Simulation summary

When the gas-phase ion-pair formation e⁻ + Hf(MeCp) → Hf⁺ + MeCp⁻ + e⁻ is calculated with ωB97M-V//ωB97X-D3(BJ) (remark: not checked against measurements; spin-contaminated; an atom's spin-orbit lowering may be too small), the thermochemical threshold at 0 K is 9.00 eV.

We ran B2GP-PLYP-D3(BJ)//ωB97X-D3(BJ) on free-electron attachment to vapor-phase TaF5(NH3) releasing one fluorine atom and leaving TaF4(NH3)⁻ as a loosely bound adduct of its fragments (remark: not checked against measurements) and found that its thermochemical threshold at 0 K is 5.23 eV.

When the gas-phase dissociative electron attachment e⁻ + SiFClBr2 → SiFBr2 + Cl⁻ is calculated with CCSD(T)//ωB97X-D3(BJ) (remark: not checked against measurements), the thermochemical threshold at 0 K is 1.17 eV.

When the gas-phase dissociative electron attachment e⁻ + WCl5(NH2) → WCl5 + NH2⁻ is calculated with r²SCAN-D4//ωB97X-D3(BJ) (remark: not checked against measurements), the thermochemical threshold at 0 K is 1.85 eV.

When OH⁻ formation from MgI(OH) by gas-phase DEA with loss of neutral MgI is calculated with r²SCAN-D4//ωB97X-D3(BJ) (remark: not checked against measurements), the thermochemical threshold at 0 K is 2.81 eV.

We ran B2GP-PLYP-D3(BJ)//ωB97X-D3(BJ) on the gas-phase dissociative ionization e⁻ + GeMeI2 → GeMeI + I⁺ + 2 e⁻ (remark: not checked against measurements) and found that its thermochemical threshold at 0 K is 11.80 eV.

We ran ωB97M-V//ωB97X-D3(BJ) on ion-pair production in the gas phase (e + XeF2 → XeF⁺ + F⁻ + e) (remark: not checked against measurements) and found that its thermochemical threshold at 0 K is 9.39 eV.

When the reaction CH3CF2(g) + e⁻ → CF2(g) + CH3⁺(g) + 2e⁻ (parent molecule: 1,1-difluoroethyl radical) is calculated with B2GP-PLYP-D3(BJ)//ωB97X-D3(BJ) (remark: not checked against measurements), the thermochemical threshold at 0 K is 12.38 eV.